Calculated properties

VScCsF6 (No. 74) by r²SCAN+U shifted to the HSE06 gap -> long-wavelength refractive index 1.50, high-frequency dielectric constant 2.26, refractive index n (λ = 589 nm) 1.52, static electronic birefringence 0.027, birefringence at 589 nm 0.034, constringence 26
KAsOF4 (No. 14) by r2SCAN -> hull distance 0.0 meV per atom, cohesive energy 3.88 eV atom⁻¹, density 3.45 g/cm3
CoGdKO3 (No. 63) by r²SCAN+U -> hull distance 111 meV per atom, density 5.04 g/cm3
Ga2AgY (No. 62) by r2SCAN -> electronic density of states at the Fermi level N(E_F) 0.092 per eV per atom
Al3Nb3C (No. 227) by r2SCAN -> V_zz(Nb) -13.7 ×10²¹ V/m², quadrupole asymmetry parameter for niobium 0.04, magnitude of e²qQ/h at the Nb site 106 MHz, highest Nb NQR frequency 17.6 MHz, V_zz(C) -0.25 ×10²¹ V/m², quadrupole asymmetry parameter for carbon 0.00
Na3Sr(BO3)2 (P-3m1) by r2SCAN -> mean O spin moment together with the spin it induces in its surroundings 0.17 μB
C10H8Cl4CuN2 (P-1) by r²SCAN+rVV10 -> 2p orbital population per C atom (occupied states) 2.7, occupied C 2p band centre relative to the VBM -5.49 eV, 3p orbital population per Cl atom (occupied states) 5.3, occupied Cl 3p band centre relative to the VBM -2.46 eV
Cu4Sr2Ge3Sb (No. 115) by r2SCAN -> magnitude of e²qQ/h at the Sb site 236 MHz, highest Sb NQR frequency 70.8 MHz
WInO4 (No. 65) by r²SCAN+U -> calculated logarithmic volume derivative of the minimum direct bandgap -1.16 eV, fractional change in magnetic moment per fractional change in volume 0.17, bulk modulus 209 GPa
Na2TcO4 (Fd-3m) by r2SCAN -> saturation magnetisation μ_0M_s 0.13 T, spin polarization of the density of states at the Fermi level 100 %
SnPtPdMg (No. 216) by r2SCAN -> calculated band-gap energy 0.00 eV
SrMgS2O8 (No. 148) by r2SCAN -> elastic constant C11 134 GPa, elastic constant C12 39.6 GPa, elastic constant C13 39.5 GPa, elastic constant C33 83.7 GPa, elastic constant C44 45.1 GPa, elastic constant C14 10.1 GPa
MgSr3Ge2 (No. 72) by r²SCAN + spin-orbit coupling -> spin-splitting energy ΔE (VB) 0.00 meV, valence-band spin-splitting coefficient α 0.00 eV Å, magnitude of the conduction-band spin splitting 0.00 meV, spin-splitting coefficient α_CB 0.00 eV Å
Na2Tl3AgBr6 (C2/m) by r²SCAN+rVV10 -> d_NN(Ag–Br) 2.86 Å, d_NN(Na–Br) 2.95 Å, d_NN(Tl–Br) 3.25 Å
CrPS3 (No. 62) by r²SCAN+rVV10 -> Néel transition temperature 52 K, T_ord (mean field) 307 K, θ_CW -307 K, bandwidth of spin-wave excitations 51 meV, speed of the fastest magnons 13 km/s, slowest magnon speed 4.5 km/s
AlZn2Ag (No. 25) by r2SCAN -> ε_2^inter(3 eV) 11, ε_2^inter(5 eV) 2.5
Ta2TiMg2O8 (No. 15) by r²SCAN+U -> magnitude of e²qQ/h at the Ti site 30.1 MHz, highest Ti NQR frequency 6.12 MHz, V_zz(Ta) 14.3 ×10²¹ V/m², quadrupole asymmetry parameter for tantalum 0.53, magnitude of e²qQ/h at the Ta site 1099 MHz, highest Ta NQR frequency 229 MHz
Rh5FeSc4 (No. 123) by r2SCAN -> E_f -0.88 eV atom⁻¹
FePaP2O8 (No. 2) by HSE06 -> calculated band-gap energy 2.95 eV
Pt3Ru3V2 (No. 47) by r2SCAN -> lightness (L*) 87, a* (CIELAB colour) -1, CIELAB b* -1, C* (CIELAB color) 2
Pb3Pt3GdCe2 (No. 38) by r2SCAN -> electronic density of states at the Fermi level N(E_F) 0.41 per eV per atom
Sc6Si2Bi (No. 71) by r2SCAN -> N(E_F) including spin-orbit coupling 0.67 per eV per atom
Mg3O2H2F4 (No. 58) by r2SCAN -> valence-band separation E_v1 − E_v2 0.00 eV
Sc3O3Se (No. 148) by r2SCAN -> in-plane (ab) hole effective mass 2.6 mₑ, effective mass of holes in the c direction 9.2 mₑ